Computed values

With band alignment (HSE06, as a correction to r2SCAN), we obtain for the (010) surface of CaTa2O6 (Pbcn) (against: InP) (remark: about 0.6 eV less on a face of like energy) a hole barrier height Φ_h from InP (HSE06) of 3.23 eV.
Calculations on the (121) face of perovskite NdGaO3 (against: InP) with band alignment (HSE06, as a correction to r2SCAN) (remark: about 0.6 eV less on a face of like energy; 4f levels left out) yield a hole barrier height Φ_h from InP (HSE06) of 2.24 eV.